Formula & Space group & System & Theory & Remark & Result \\
\hline
BaSr2S3 & Immm & - & HSEsol & - & volume per atom 28.4 Å3/atom \\
InB$_3$P$_2$Sb$_2$ & C2, monoclinic & - & DFT-PBEsol & - & bulk modulus B$_0$ 103 GPa \\
Ga & Cmcm & at 12 GPa & DFT-PBEsol & doubtful & avg. Fermi velocity v$_F$ 15.77 10⁵ m/s \\
Ga$_4$CdP$_4$Se & R3m, rhombohedral & - & HISS+SOC & - & calculated minimum direct band gap 2.443 eV \\
Hf5Co & P4/mmm & - & DFT-HSE06 & - & enthalpy of formation 0.05 eV/atom \\
Ni$_2$ZrP$_2$ & I4/mmm, tetragonal & - & PBEsol+DMFT & - & max. long-lived d moment (PM state) 0.023 μB; largest instantaneous d-electron local moment 0.952 μB; quasiparticle mass enhancement 1/Z 1.076 \\
ReTaS$_3$Te & P3m1, trigonal & - & LDA (VWN) & - & electronic DOS in a window of about ±0.2 eV centered on the Fermi energy 0.892 states/eV per atom; maximum site-projected spin moment 0.000 μB \\
GeSi$_3$C$_3$Sn & Pm, monoclinic & - & PET-OMAD-S (machine-learned potential) & - & Debye temperature derived from elastic moduli 602.2 K \\